Simulation summary

methylated amorphous SiO2 (a model of SiOCH), with 2.8 Si-CH3 and 1.4 OH per nm², reaction O-H* + CoCp2 → O-Co(C5H5)* + CpH (CoCp2 = bis(cyclopentadienyl)cobalt) at a full inhibitor layer of acetic acid (bound by AcOH + OH* → C2H3O2* + H2O; 0.7 per nm²), 1.45 nm² cell, gas at 10 Pa | transition-state theory on rev-vdW-DF2//r2SCAN+rVV10 (remark: not checked against measurements; from a constrained structure, not a true saddle; one patch of a glass that a learned potential made; the slab may have a lower form; the true top may be higher; with estimated vibrations) | Arrhenius activation energy of the reaction from the adsorbed state (250 °C) 1.67 eV | log10 of the rate constant of the reaction from the adsorbed state in s⁻¹ (250 °C) -4.0 | log10 of the reverse rate constant in s⁻¹ (250 °C) 7.7 | log10 of the reaction probability per collision (250 °C) -16.1
amorphous Si3N4 film surface with NH2 and NH site densities of 4.3 and 4.3 nm⁻², respectively, reaction [C2H3O2]* + Mo(cht)(CO)3 → [C2H3O2]Mo(cht)(CO)2* + CO (Mo(cht)(CO)3 = tricarbonyl(cycloheptatriene)molybdenum) at a full inhibitor layer of acetic acid (bound by AcOH + NH2* → C2H3O2* + NH3; 4.3 per nm²), 1.16 nm² supercell, gas pressure 10 Pa | transition-state theory on HSE06-D3(BJ)//r2SCAN+rVV10 (remark: not checked against measurements; an unconfirmed saddle; its edge-sharing tetrahedra may be unusually reactive; one patch of a glass that a learned potential made; the slab has a lower form; with estimated vibrations) | Arrhenius activation energy of the reaction from the adsorbed state (250 °C) 1.86 eV | log10 of the rate constant of the reaction from the adsorbed state in s⁻¹ (250 °C) -4.9 | log10 of the reverse rate constant in s⁻¹ (250 °C) 8.3 | log10 of the reaction probability per collision (250 °C) -15.4
Ru(0001) (clean surface), reaction HfCp(NMe2)3 → C11H22HfN3* + H* (by C-H scission; HfCp(NMe2)3 = (cyclopentadienyl)tris(dimethylamido)hafnium) at a full inhibitor layer of 1,3-dimethylimidazol-2-ylidene (bound by IMe → C5H7N2* + ½ H2; 3.8 per nm²), less one molecule per cell,, 1.57 nm² supercell, gas pressure 10 Pa | transition-state theory on r2SCAN+rVV10 (remark: not checked against measurements; with estimated vibrations) | Arrhenius activation energy of the reaction from the adsorbed state (250 °C) 1.34 eV | log10 of the prefactor of the reaction from the adsorbed state in s⁻¹ (250 °C) 8.4 | log10 of the rate constant of the reaction from the adsorbed state in s⁻¹ (250 °C) -4.5 | log10 of the reaction probability per collision (250 °C) -13.6
W(110) (clean surface), reaction [C2H5O]* + HfCp2Me2 → Me* + [C2H5O]Hf(C5H5)2Me (HfCp2Me2 = bis(cyclopentadienyl)dimethylhafnium) at a full inhibitor layer of ethanol (bound by EtOH → C2H5O* + ½ H2; 6.7 per nm²), less one molecule per cell,, 1.48 nm² supercell, gas pressure 10 Pa | transition-state theory on r2SCAN+rVV10 (remark: not checked against measurements; a higher saddle may lie on the way; an inhibitor lifts off the surface, over an unknown barrier; from a constrained structure, not a true saddle; includes a rearrangement of the surface; the reference layer relaxed to a lower form; the top may be a constrained point on the way into the layer; with estimated vibrations) | Arrhenius activation energy of the reaction from the adsorbed state (250 °C) 2.23 eV | log10 of the prefactor of the reaction from the adsorbed state in s⁻¹ (250 °C) 10.0 | log10 of the rate constant of the reaction from the adsorbed state in s⁻¹ (250 °C) -11.5 | log10 of the reverse rate constant in s⁻¹ (250 °C) -13.1 | log10 of the reaction probability per collision (250 °C) -23.6